Simulation summary

Within DFT-r2SCAN, the full-Heusler TiMn2Ge(110) surface (8.2 Å film) (remark: doubtful) is found to have a work function of 4.41 eV.